First-principles data

- CrNiSe2 in #164, +0.8% axial strain in the [1-100] direction: GGA-PBE net magnetic moment μ 0.6 Bohr magnetons per atom
- cubic BiFeO3: PBEsol+U net magnetic moment μ 1.0 Bohr magnetons per atom; vs observed: BiFeO3 (perovskite): saturation moment per atom = 0.01 μB (in a saturating field, 5 K, weak ferromagnetism of canted antiferromagnet, epitaxial film, SQUID magnetometry)
- MnFe2Ni3 in #10, -2.25% biaxial strain parallel to (001), zero out-of-plane strain: AM05 net magnetic moment μ 1.3 Bohr magnetons per atom
- YVO3 in #62: HSE03 net magnetic moment μ 0.4 Bohr magnetons per atom